[HSE06 hybrid DFT] AlSn2PO6 (P-31c): computed band gap = 2.07 eV
[r2SCAN+rVV10] Sc2InCl5F2 (C2/m): computed least direct gap = 2.62 eV
[r2SCAN+U] CeCdF6 (P21/m): energy of formation = -3.43 eV per atom
[r2SCAN meta-GGA] HoPt4Sb (F-43m): energy of formation = -0.70 eV per atom
[r2SCAN meta-GGA] ZnNi3O4 (Pm-3m): largest atomic moment = 1.58 μB, magnetisation = 0.00 T, lead of parallel spins over the best other order = -170 meV per magnetic atom
[r2SCAN meta-GGA] half-Heusler MnPtSn (F-43m): density = 10.25 g/cm³, cohesive energy = 4.61 eV/atom
[r2SCAN+rVV10] MgCrSb (P4/nmm): largest atomic moment = 3.59 μB, magnetisation = 0.00 T, size of the spin polarisation at Fermi level = 0.0 %, lead of parallel spins over the best other order = -330 meV per magnetic atom
[r2SCAN+U] KLiWCl6 (Pmmm): net moment = 0.00 μB per atom